Simulation summary

formula, symmetry, case, theory, remark, result
aqueous half-reaction [Sn(C2O4)(OH)4]²⁻ + 2 H⁺ + 2 e⁻ ⇌ [Sn(C2O4)(OH)2]²⁻ + 2 H2O, -, "ligand, in any protonation state: oxalate", ωB97M-V/SMD//B3LYP-D4 with 12 explicit outer waters plus a DLPNO-CCSD(T) correction found without them, the method's mean absolute error on like measurements is 0.09 V, standard electrode potential relative to the standard hydrogen electrode (SHE) -0.12 V
H atom loss from gaseous PH(CF3) to form P(CF3), -, -, B2GP-PLYP-D3(BJ)//ωB97X-D3(BJ), not checked against measurements, bond dissociation energy D_0 3.20 eV
OZn, -, "vacancy on the oxygen sublattice neighboring nitrogen substituting for oxygen, charge 0, spin 1/2, about Cs symmetry, nucleus: O with 4 Zn at 1.95 to 1.99 Å, 1.95 Å from the atom with the most spin, mean of 2 alike", DD-PBE0 on HSE06 geometries, this charge is never the stable one, isotropic ¹⁷O hyperfine constant A_iso -24.3 MHz; uniaxial hyperfine constant b of the oxygen-17 nucleus (A∥ = a + 2b) -4.33 MHz; ¹⁷O quadrupolar coupling constant C_Q -0.75 MHz; net unpaired spin inside the atomic Voronoi polyhedron 0.028 electrons
PbZrO3, Pbam, Ba on Zr's site, DFT-r2SCAN, this charge state isn't settled, "nearest-neighbour Ba–O distance, charge state -2 2.42 Å; distance of the Ba atom from the lattice site, charge -2 0.39 Å"
a-Al2O3 (7.2 OH/nm²), -, "reaction [C4H12NSi]* + Ru(tmm)(CO)3 → [C4H12NSi]Ru(tmm)(CO)2* + CO (Ru(tmm)(CO)3 = tricarbonyl(trimethylenemethane)ruthenium) at a full inhibitor layer of bis(dimethylamino)dimethylsilane (bound by SiMe2(NMe2)2 + H* → SiC4H12N* + C2H7N; 1.8 per nm²), less one molecule per cell,, 1.11 nm² cell, gas at 10 Pa", transition-state theory on HSE06-D3(BJ)//r2SCAN+rVV10, not checked against measurements; an unconfirmed saddle; one patch of a glass that a learned potential made; the slab has a lower form; with estimated vibrations, "log10 of the first-order rate constant for reaction of the adsorbed species, in s⁻¹, at 250 °C -7.4"
a-SiO2 with 4.1 OH/nm², -, "etch step (*O)2SiF2 + HF(g) + H2O(g) → (*O)SiF3 + *OH + H2O(g) (HF breaking the Si-O back bond, with H2O as the proton's relay; once the site has reacted with 1 HF), at a site where one Si atom starts bonded to F at 1.57, F at 1.58, O at 1.59, O at 1.61 Å, 1.45 nm² cell", transition-state theory on RPBE//r2SCAN+rVV10, "r2SCAN+rVV10 missed its lab check on barriers; one patch of a glass that a learned potential made; one site of one small amorphous model; the products lie above the transition state; the surface is metastable, as it has a lower form", "log10 of the rate coefficient in s⁻¹ for crossing the activation barrier from the adsorbed state, 25 °C -1.8; log10 of the rate coefficient in s⁻¹ for crossing the activation barrier from the adsorbed state, 250 °C 3.7; log10 of the rate coefficient in s⁻¹ for crossing the activation barrier from the adsorbed state, 600 °C 6.5"
reaction MoF6* + Si* → MoF5* + SiF* on Si-terminated hexagonal MoSi2(10-11), -, -, optB88-vdW//rev-vdW-DF2, "the same calculation in rev-vdW-DF2 missed its lab check; the surface itself rearranges; a lower path, on which other bonds change too, may exist; only an estimate, as no saddle converged; further bonds break past the saddle", activation energy relative to the separately adsorbed reactants 1.15 eV
a-Ga-Zn-O (cation ratio Ga:Zn = 5:1), -, "O atom (neighbours Ga at 1.85 Å (which has 5 O), Ga at 1.89 Å (5 O), Ga at 1.89 Å (5 O); 3.82 Å from the defect) at an O vacancy holding one H (charge -1; as H on metal; the missing O was bonded to 2 Ga and 1 Zn; nearest metals Ga at 1.2 Å, Ga at 1.8 Å, Zn at 2.5 Å, Ga at 3.3 Å and Ga at 3.3 Å)", r2SCAN ΔSCF, "not checked against measurements; a learned potential made the glass; metals trap two of the electrons, and in HSE06 such forms are almost never as stable as charge +1; without the cell's charged background, about 0.2 eV higher per unit of positive charge", ΔBE(O 1s) relative to the O mean in the defect-free film -0.22 eV
O-site vacancy in 1:5 In:Ga amorphous oxide (cation atomic ratio), -, "180-atom sample no. 6, Fermi level at the conduction band minimum, against ½O2", HISS, a learned potential made the glass; not checked against measurements; corrected for the glass's own relaxation, "formation energy of the energetically most favourable site, charge +2 3.76 eV"
the gas-phase ion-pair formation e⁻ + Mn(CO)3 → Mn(CO)2⁻ + CO⁺ + e⁻, -, -, PBE0-D3(BJ)//ωB97X-D3(BJ), not checked against measurements; a ground state's spin is unsure, thermodynamic threshold energy at 0 K 14.22 eV
wurtzite GaN with 16.7% Yb on the cation sublattice, -, "stress-free, one quasi-random Ga40Yb8N48 cell, uniform polarization reversal through the layered hexagonal structure", DFT (LDA), not checked against measurements, activation barrier for ferroelectric switching 340.9 meV per formula unit; energy difference between the reversed and initial states at fixed dopant positions 1.9 meV per formula unit; P_s = ΔP/2 along the c axis 124.6 μC cm⁻²
CH4 adsorbed on Si-terminated C54-TiSi2(111), -, -, detailed balance with unit sticking on rev-vdW-DF2, this method missed its lab check on binding energies, log₁₀ of the desorption rate coefficient in s⁻¹ at 200 °C 11.4; log₁₀ of the desorption rate coefficient in s⁻¹ at 300 °C 11.4; log₁₀ of the desorption rate coefficient in s⁻¹ at 400 °C 11.4
gaseous Rh(allyl)3⁻, -, "doublet, rearranged, anion of: tris(allyl)rhodium", ωB97X-D3(BJ), -, Hirshfeld atomic charge of Rh 0.33 e; Hirshfeld N_α − N_β for the Rh atom 0.59
one Li atom on free-standing monolayer 1H-WS2 with O in place of one S of the upper face, -, -, rev-vdW-DF2 on r2SCAN+rVV10 geometries, the same calculation in r2SCAN+rVV10 missed its lab check, "E_b at the lowest-energy site, relative to the free atom (positive = bound) 1.67 eV; energy at the top of the pass-through barrier, relative to the atom far from the sheet 3.80 eV; most favorable site energy, adatom on the perfect sheet as reference -0.38 eV; energy relative to an adatom on the pristine sheet at the transition state for passing through 5.09 eV"
clean Rh(111), -, "surface Rh atom (bonded to 9 Rh, and to O of the adsorbate; 0.1 Å above the adsorbate-free surface's top heavy atom) beside intact adsorbed MeOH, coverage 1.01 per nm²", RPBE ΔSCF on r2SCAN+rVV10 geometries, -, "binding energy of the Rh 3d5/2 photoemission line (zero at the Fermi level, calibrated using one measured line) 307.01 eV; Rh 3d5/2 CLS relative to the substrate component -0.21 eV"
beta-N4Si3, -, "germanium substituting for silicon, charge -2, Ge relaxed off the site, like an interstitial beside a vacancy, no free-carrier scattering, 1e20 defects/cm³, 300 K, relaxation-time approximation", r2SCAN + T-matrix and Boltzmann transport, this method missed its lab check on dopants that give free carriers; the defect's scattering is probably a little low; may not be converged in the phonon mesh; this method makes the pure crystal's conductivity far too high, phonon frequency at 50% cumulative lattice thermal conductivity 2.6 THz; phonon MFP at 50% thermal conductivity accumulation 470 nm
missing N atom near the SiO2-on-Si3N4 interface, -, "3.6 Å into the amorphous Si3N4 from interface 2, at a site bonded to 3 Si", HISS, one site in one model; the same calculation in HSE06 missed its lab check, 0/-1 CTL referenced to the VBM of amorphous Si3N4 3.59 eV
Ga dangling bond (backed by two As and one O) with added H near the interface of Al2O3 on Ga-terminated GaAs(001), -, "0.7 Å into the GaAs from interface 1, the upper cation-terminated (001) face of GaAs against Al2O3", DFT-HSE06, one site in one model, integrated spin density in charge state 0 0.00 μ_B
gaseous MnMe, -, name: methylmanganese, r2SCAN-D4//ωB97X-D3(BJ), a ground state's spin is unsure, vertical IE 6.70 eV
elementary step Al(C2H5)2* → Al(C2H5)* + C2H5* on RhAl(110) with mixed Al/Rh termination, -, -, r2SCAN+rVV10//rev-vdW-DF2, the same calculation in rev-vdW-DF2 missed its lab check, forward activation barrier from the adsorbed reactant 0.22 eV
Si(100)-(2×1) with one F on each dimer atom and adsorbed NO, -, "coverage 0.85 per nm², intact", r2SCAN+rVV10, "at best metastable, as a reacted form is lower in r2SCAN+rVV10", net atoms-in-molecules (Bader) charge on the adsorbate -0.01 e; vacuum level shift upon adsorption -0.10 eV; absolute Hirshfeld spin moment of the adsorbate 0.92 μ_B
a-InGaZnO4 obtained at a quenching rate of 270 K ps⁻¹, -, "Ga atom (bonded to 5 O; 3.58 Å from the defect) at an O vacancy holding two H (charge +2; as one H on metal and a hydroxyl; the missing O was bonded to 2 In and 2 Zn; nearest metals Zn at 1.7 Å, Zn at 1.9 Å, In at 2.9 Å, In at 3.4 Å and Ga at 3.5 Å)", DFT-r2SCAN, such values missed their lab check; a learned potential made the glass; includes a lasting rearrangement of the glass, ⁷¹Ga QCC (C_Q) 22.5 MHz; η_Q 0.67
Sr5Sn3, I4/mcm, r2SCAN structure, DFT-PBEsol, the structure isn't fully relaxed, ballistic conductance per unit area across the (001) plane 0.0345 ×10¹⁵ S/m²; ballistic conductance per unit area across the (100) plane 0.0543 ×10¹⁵ S/m²; ballistic conductance per unit area across the (110) plane 0.0552 ×10¹⁵ S/m²; ballistic conductance per unit area across the (101) plane 0.0529 ×10¹⁵ S/m²; ballistic conductance per unit area across the (111) plane 0.0541 ×10¹⁵ S/m²
an adlayer of atomic N on Mo(111), -, 1.2 nm² cell, r2SCAN+rVV10//rev-vdW-DF2, the surface itself rearranges; at best metastable in rev-vdW-DF2, "mean reaction energy per adsorbate for forming the adlayer from N2(g), at 18.3 nm⁻² -0.96 eV"
hydroxylated m-ZrO2(-111) at a bridging OH coverage of 4.5 nm⁻², -, "surface Zr atom (bonded to 6 O, and to I of the adsorbate; 1.8 Å below the adsorbate-free surface's top heavy atom; one of 2 alike) beside reacted SiH2I2 (split into SiH2 (on O and Zr), I (on Zr) and I (with no bond to the surface)), coverage 0.75 per nm²", r2SCAN+rVV10, other products may be lower, d_min(Zr–O) 2.07 Å; maximum Zr–O bond length 2.21 Å; substrate–adsorbate bond distance d(Zr–I) 3.17 Å
FSG (SiOF) with 7 at.% F (modeled as Si36F8O68), -, "one He atom, at one cell's bottleneck, in a ring of 11 Si and 11 O atoms, centred 2.21 Å from the nearest atom of the undisturbed glass, closest contact He to O 2.42 Å", r2SCAN+rVV10, not checked against measurements; the glass is a bond-switching model, "permeation activation energy E_P (maximum along the most favorable pathway through the glass, measured from the free gas) 0.14 eV; diffusion barrier (highest point on the lowest-barrier path through the glass, relative to the lowest-energy site) 0.19 eV; ZPE correction to the permeation barrier 0.04 eV"
the gas-phase dissociative electron attachment e⁻ + CoCl2(SMe2) → CoCl(SMe2) + Cl⁻, -, -, r2SCAN-D4//ωB97X-D3(BJ), not checked against measurements, thermodynamic threshold energy at 0 K 0.06 eV
ZnO (P63mc) at a doping level of 2.6×10²¹ cm⁻³ (6.25% substitution of Zn by Ge), -, "periodic array of neutral dopants, at the undoped r2SCAN lattice, no spin-orbit coupling", LAK on r2SCAN geometries, not checked against measurements; one dopant per cell can't show mixed charge states, free carriers per dopant in the host bands 0.00
Co, P63/mmc, "unsupported Ø 1.05 nm nanowire with [0001] axial orientation, made, 33 atoms per repeat", DFT-PBEsol, a lower magnetic state may have been missed, maximum atomic magnetic moment 2.04 μ_B; minimum atomic magnetic moment m_min (negative when opposite to the largest moment) 1.56 μ_B; summed site magnetic moments Σm_i per 33-atom cell 57.18 μ_B
"Al bearing 3 CH3CH(CH2)CH3 ligands, adsorbed on the mixed Al–Ir-terminated (110) facet of IrAl", -, -, detailed balance with unit sticking on rev-vdW-DF2, this method missed its lab check on binding energies, log₁₀ of the desorption rate coefficient in s⁻¹ at 200 °C -0.3; log₁₀ of the desorption rate coefficient in s⁻¹ at 300 °C 3.1; log₁₀ of the desorption rate coefficient in s⁻¹ at 400 °C 5.6
the gas-phase dissociative ionization e⁻ + MoOCl → MoCl + O⁺ + 2 e⁻, -, -, PBE0-D3(BJ)//ωB97X-D3(BJ), not checked against measurements, thermodynamic threshold energy at 0 K 19.79 eV
the gas-phase ion-pair formation e⁻ + Si(OH)2(OEt)2 → Si(OH)2(OEt)⁺ + OEt⁻ + e⁻, -, -, r2SCAN-D4//ωB97X-D3(BJ), not checked against measurements, thermodynamic threshold energy at 0 K 9.92 eV